With HSE06 on r²SCAN geometries, we obtain for a Zn atom (bonded to 4 O; 3.04 Å from the defect) at interstitial H (charge -1; as H on metal; nearest metals Zn at 1.7 Å, In at 2.0 Å, Zn at 3.0 Å, In at 3.0 Å and Zn at 3.5 Å) in a-InGaZnO (In:Ga:Zn = 2:1:3) (remark: such values missed their lab check; a learned potential made the glass; usually not the lowest form at this charge) an electric quadrupole interaction constant C_Q(⁶⁷Zn) of -35.3 MHz. With LAK on r²SCAN geometries, we obtain for a Zn atom (bonded to 4 O; 2.37 Å from the defect) at an O vacancy holding one H (charge +1; as H on metal; the missing O was bonded to 1 In and 3 Zn; nearest metals Zn at 1.8 Å, In at 2.1 Å, Zn at 2.4 Å, Zn at 2.4 Å and In at 3.6 Å) in a-InGaZnO (In:Ga:Zn = 5:1:6) (remark: such values missed their lab check; a learned potential made the glass) an electric quadrupole interaction constant C_Q(⁶⁷Zn) of 27.2 MHz. With HSE06 on r²SCAN geometries, we obtain for a Zn atom (bonded to 5 O; to 6 O without the defect; 3.80 Å from the defect) at an O vacancy (charge 0; the missing O was bonded to 4 In; nearest metals In at 1.7 Å, In at 1.9 Å, In at 2.4 Å, In at 2.7 Å and In at 3.5 Å) in a-InGaZnO (In:Ga:Zn = 4:1:1) (remark: such values missed their lab check; a learned potential made the glass) an electric quadrupole interaction constant C_Q(⁶⁷Zn) of 14.2 MHz. Calculations on a Zn atom (bonded to 5 O; 3.81 Å from the defect) at an O vacancy holding one H (charge -1; as H on metal; the missing O was bonded to 1 In and 3 Ga; nearest metals Ga at 2.0 Å, Ga at 2.2 Å, Ga at 2.5 Å, In at 2.5 Å and In at 2.9 Å) in amorphous InGaZnO4 with HSE06 on r²SCAN geometries (remark: such values missed their lab check; a learned potential made the glass; metals trap two of the electrons, and in HSE06 such forms are almost never as stable as charge +1) yield an electric quadrupole interaction constant C_Q(⁶⁷Zn) of 16.9 MHz. Calculations on a Zn atom (bonded to 5 O; to 4 O without the defect; 2.98 Å from the defect) at an O vacancy holding one H (charge +1; as H on metal; the missing O was bonded to 3 In and 1 Zn; nearest metals Zn at 1.6 Å, In at 2.1 Å, In at 2.6 Å, Zn at 3.0 Å and In at 3.0 Å) in a-InGaZnO (In:Ga:Zn = 5:1:3) with LAK on r²SCAN geometries (remark: such values missed their lab check; a learned potential made the glass) yield an electric quadrupole interaction constant C_Q(⁶⁷Zn) of 16.9 MHz. With LAK on r²SCAN geometries, we obtain for a Zn atom (bonded to 4 O; 3.97 Å from the defect) at interstitial H (charge -1; as H on metal; nearest metals Zn at 1.7 Å, Zn at 1.7 Å, Zn at 2.9 Å, In at 2.9 Å and Zn at 3.1 Å) in amorphous In-Zn-O with In:Zn = 1:3 (remark: such values missed their lab check; a learned potential made the glass; usually not the lowest form at this charge) an electric quadrupole interaction constant C_Q(⁶⁷Zn) of 32.0 MHz. With r2SCAN, we obtain for a Zn atom (bonded to 4 O; 3.28 Å from the defect) at an O vacancy holding one H (charge -1; as H on metal; the missing O was bonded to 2 Ga and 2 Zn; nearest metals Ga at 1.3 Å, Zn at 1.8 Å, Zn at 2.0 Å, Zn at 3.1 Å and Ga at 3.6 Å) in a-InGaZnO (In:Ga:Zn = 1:3:6) (remark: such values missed their lab check; a learned potential made the glass; metals trap two of the electrons, and in HSE06 such forms are almost never as stable as charge +1; includes a lasting rearrangement of the glass) an electric quadrupole interaction constant C_Q(⁶⁷Zn) of 10.3 MHz and a quadrupolar asymmetry of 0.38. With r2SCAN, we obtain for a Zn atom (bonded to 4 O and 1 H; to 4 O without the defect; 1.86 Å from the defect) at an O vacancy holding two H (charge +2; as one H on metal and a hydroxyl; the missing O was bonded to 2 In and 1 Zn; nearest metals Zn at 1.9 Å, In at 2.0 Å, In at 2.3 Å, In at 3.2 Å and In at 3.4 Å) in amorphous In-Zn oxide (In:Zn = 1:1) (remark: such values missed their lab check; a learned potential made the glass) an electric quadrupole interaction constant C_Q(⁶⁷Zn) of 24.7 MHz and a quadrupolar asymmetry of 0.57. With r2SCAN, we obtain for a Zn atom (bonded to 4 O; 3.00 Å from the defect) at an O vacancy holding two H (charge 0; as two H on metals; the missing O was bonded to 4 In; nearest metals In at 2.3 Å, In at 2.6 Å, In at 2.6 Å, In at 2.8 Å and Zn at 3.0 Å) in amorphous In-Zn-O with In:Zn = 1:2 (remark: such values missed their lab check; a learned potential made the glass) an electric quadrupole interaction constant C_Q(⁶⁷Zn) of 17.2 MHz and a quadrupolar asymmetry of 0.07. With r2SCAN, we obtain for a Zn atom (bonded to 4 O; 2.30 Å from the defect) at interstitial H (charge -1; as a hydroxyl; nearest metals Zn at 2.3 Å, Zn at 2.5 Å, In at 2.8 Å, In at 2.8 Å and Zn at 2.9 Å) in amorphous In-Ga-Zn oxide (In:Ga:Zn = 3:1:2) (remark: such values missed their lab check; a learned potential made the glass; it may ionize in a larger cell; metals trap two of the electrons, and in HSE06 such forms are almost never as stable as charge +1) an electric quadrupole interaction constant C_Q(⁶⁷Zn) of 17.9 MHz and a quadrupolar asymmetry of 0.80. With HSE06 on r²SCAN geometries, we obtain for a Zn atom (bonded to 4 O; 3.13 Å from the defect) at interstitial H (charge +1; as a hydroxyl; nearest metals Zn at 2.3 Å, Ga at 2.4 Å, Ga at 2.8 Å, Zn at 3.0 Å and Zn at 3.1 Å) in amorphous Ga-Zn oxide (Ga:Zn = 1:2) (remark: such values missed their lab check; a learned potential made the glass; includes a lasting rearrangement of the glass) an electric quadrupole interaction constant C_Q(⁶⁷Zn) of -23.8 MHz. Calculations on a Zn atom (bonded to 4 O at 1.89 to 2.19 Å) in amorphous In-Ga-Zn oxide (In:Ga:Zn = 1:1:4) (defect-free, quenched sample 3) with r²SCAN with semicore states (remark: such values missed their lab check; a learned potential made the glass; the sign means little, as η is near 1) yield an electric quadrupole interaction constant C_Q(⁶⁷Zn) of -16.5 MHz. Calculations on a Zn atom (bonded to 4 O; to 5 O without the defect; 2.50 Å from the defect) at interstitial H (charge +1; as a hydroxyl; nearest metals Ga at 2.4 Å, Zn at 2.5 Å, In at 2.5 Å, Zn at 2.7 Å and In at 2.7 Å) in a-InGaZnO (In:Ga:Zn = 4:2:3) with r2SCAN (remark: such values missed their lab check; a learned potential made the glass) yield an electric quadrupole interaction constant C_Q(⁶⁷Zn) of 17.7 MHz and a quadrupolar asymmetry of 0.22. With r2SCAN, we obtain for a Zn atom (bonded to 5 O; 2.63 Å from the defect) at interstitial H (charge -1; as a hydroxyl; nearest metals Zn at 2.4 Å, Zn at 2.5 Å, Zn at 2.5 Å, Zn at 2.5 Å and Zn at 2.6 Å) in amorphous In-Zn oxide (In:Zn = 1:5) (remark: such values missed their lab check; a learned potential made the glass; it may ionize in a larger cell; metals trap two of the electrons, and in HSE06 such forms are almost never as stable as charge +1) an electric quadrupole interaction constant C_Q(⁶⁷Zn) of 13.8 MHz and a quadrupolar asymmetry of 0.65. With LAK on r²SCAN geometries, we obtain for a Zn atom (bonded to 3 O at 1.83 to 1.92 Å) in a-InGaZnO (In:Ga:Zn = 2:1:1) (quenched structure 1, no defects) (remark: such values missed their lab check; a learned potential made the glass) an electric quadrupole interaction constant C_Q(⁶⁷Zn) of 57.8 MHz. Calculations on a Zn atom (bonded to 4 O; 4.00 Å from the defect) at interstitial H (charge +1; as a hydroxyl; nearest metals In at 2.5 Å, In at 2.6 Å, In at 2.7 Å, In at 2.9 Å and In at 3.1 Å) in a-InGaZnO (In:Ga:Zn = 10:1:1) with HSE06 on r²SCAN geometries (remark: such values missed their lab check; a learned potential made the glass; includes a lasting rearrangement of the glass) yield an electric quadrupole interaction constant C_Q(⁶⁷Zn) of 28.9 MHz. With HSE06 on r²SCAN geometries, we obtain for a Zn atom (bonded to 4 O; 2.56 Å from the defect) at an O vacancy holding two H (charge +2; as one H on metal and a hydroxyl; the missing O was bonded to 1 In and 3 Zn; nearest metals In at 2.0 Å, Zn at 2.1 Å, Zn at 2.3 Å, Zn at 2.8 Å and Zn at 3.1 Å) in a-InGaZnO (In:Ga:Zn = 3:1:1) (remark: such values missed their lab check; a learned potential made the glass) an electric quadrupole interaction constant C_Q(⁶⁷Zn) of 8.6 MHz. With r2SCAN, we obtain for a Zn atom (bonded to 4 O at 1.88 to 2.14 Å) in a-InGaZnO (In:Ga:Zn = 1:1:2) (quenched structure 2, no defects) (remark: such values missed their lab check; a learned potential made the glass; the sign means little, as η is near 1) an electric quadrupole interaction constant C_Q(⁶⁷Zn) of 25.0 MHz and a quadrupolar asymmetry of 0.97. Calculations on a Zn atom (bonded to 4 O at 1.90 to 2.22 Å) in amorphous Ga-Zn oxide (Ga:Zn = 1:1) (defect-free, quenched sample 2) with r²SCAN with semicore states (remark: such values missed their lab check; a learned potential made the glass; the sign means little, as η is near 1) yield an electric quadrupole interaction constant C_Q(⁶⁷Zn) of -30.2 MHz. Calculations on a Zn atom (bonded to 4 O; 3.47 Å from the defect) at interstitial H (charge +1; as a hydroxyl; nearest metals Ga at 2.3 Å, Zn at 2.6 Å, Ga at 2.7 Å, Zn at 2.9 Å and Zn at 3.1 Å) in amorphous Ga-Zn-O with Ga:Zn = 1:5 with LAK on r²SCAN geometries (remark: such values missed their lab check; a learned potential made the glass) yield an electric quadrupole interaction constant C_Q(⁶⁷Zn) of -24.7 MHz.